Calculated properties

r2SCAN+rVV10 run on rhombohedral Ga2Al2BAs5 in R3m, rhombohedral finished: directionally averaged hole effective mass (harmonic mean) = 0.154 m_0
r2SCAN+D3(BJ)+SOC run on monoclinic Sn2PtS6 in C2/m, monoclinic finished: directionally averaged hole effective mass (harmonic mean) = 0.739 m_0
DFT (PBEsol) run on Cd8Te3Se4S in P3m1 finished: directionally averaged hole effective mass (harmonic mean) = 0.145 m_0, alloy formation enthalpy from the P3m1 parent compounds Cd2SeS and Cd2TeSe = 1.886 meV atom⁻¹
r2SCAN+rVV10 run on In3Al2N2P3 in Imm2 finished: directionally averaged hole effective mass (harmonic mean) = 0.243 m_0
DFT (PBEsol) run on tetragonal RbLiZnTe2 in I-4m2, tetragonal (remark: doubtful: it relaxed to a cell whose proportions differ from the given one's by over 8%) finished: directionally averaged hole effective mass (harmonic mean) = 0.448 m_0
r2SCAN+D3(BJ) run on triclinic HfSe2I2 in P-1, triclinic finished: directionally averaged hole effective mass (harmonic mean) = 1.072 m_0
DFT (PBEsol) run on SrMg2Ti2O7 in Cm (remark: doubtful) finished: directionally averaged hole effective mass (harmonic mean) = 1.801 m_0
DFT (r2SCAN) run on tetragonal Pt2OCl2 in I4_1/amd, tetragonal finished: directionally averaged hole effective mass (harmonic mean) = 1.614 m_0
DFT (r2SCAN) run on monoclinic BiSb3TeS5 in Pm, monoclinic finished: directionally averaged hole effective mass (harmonic mean) = 1.129 m_0
MGGAC run on CdI2-type CaI2 finished: directionally averaged hole effective mass (harmonic mean) = 1.028 m_0
SCAN run on rhombohedral Cs3K3Te2SSe3 in R3, rhombohedral finished: directionally averaged hole effective mass (harmonic mean) = 2.569 m_0
AM05 run on rhombohedral CsRb3Au4 in R-3m, rhombohedral finished: directionally averaged hole effective mass (harmonic mean) = 0.191 m_0
DFT (r2SCAN) run on AgAlTeSe in I212121 finished: directionally averaged hole effective mass (harmonic mean) = 0.369 m_0, polycrystalline shear modulus in the Voigt-Reuss-Hill approximation = 17.16 GPa, modulus of elasticity (Hill average) = 46.39 GPa, alloy formation enthalpy from the P-4m2 parent compounds AgAlSe2 and AgAlTe2 = 8.105 meV atom⁻¹, Hill-averaged Poisson ratio = 0.351, polycrystalline longitudinal elastic wave velocity v_l = 3.808 km/s
DFT (r2SCAN) run on hexagonal CsSnSb in P6_3mc, hexagonal finished: directionally averaged hole effective mass (harmonic mean) = 0.256 m_0
DFT (r2SCAN) run on tetragonal CaMgTe2Mo2O12 in P-4, tetragonal finished: directionally averaged hole effective mass (harmonic mean) = 2.727 m_0
MS1 run on monoclinic MgZnSe2 in Cm, monoclinic finished: directionally averaged hole effective mass (harmonic mean) = 0.427 m_0
DFT (LDA) run on monoclinic K5RbBr6 in Cm, monoclinic (remark: doubtful) finished: directionally averaged hole effective mass (harmonic mean) = 1.221 m_0
rev-vdW-DF2 run on hexagonal BiTeCl in P6_3mc, hexagonal, 2D form, 2 layers finished: directionally averaged hole effective mass (harmonic mean) = 1.488 m_0
DFT (r2SCAN) run on monoclinic Si3GeC6 in Cm, monoclinic finished: directionally averaged hole effective mass (harmonic mean) = 0.420 m_0, alloy formation enthalpy from the Cm parent compounds Si2C3 and Ge2C3 = -10.47 meV atom⁻¹
optB88-vdW run on Ba2MgF6 in P-3m1 finished: directionally averaged hole effective mass (harmonic mean) = 1.780 m_0
DFT (r2SCAN) run on InSiO3 in P-31m finished: directionally averaged hole effective mass (harmonic mean) = 0.578 m_0
DFT (PBEsol) run on monoclinic Cs2Na2Tl2BiSb in Pm, monoclinic (remark: doubtful: the gap is so narrow that the bands may be inverted) finished: directionally averaged hole effective mass (harmonic mean) = 0.361 m_0
DFT (r2SCAN) run on monoclinic HgAl4Sb4Te in Cm, monoclinic finished: directionally averaged hole effective mass (harmonic mean) = 0.209 m_0
DFT (PBEsol) run on BaSrBiCl in Cm finished: directionally averaged hole effective mass (harmonic mean) = 0.363 m_0, polycrystalline shear modulus in the Voigt-Reuss-Hill approximation = 9.66 GPa, modulus of elasticity (Hill average) = 25.24 GPa, C11 = 40.94 GPa, C12 = 21.92 GPa, C13 = 17.00 GPa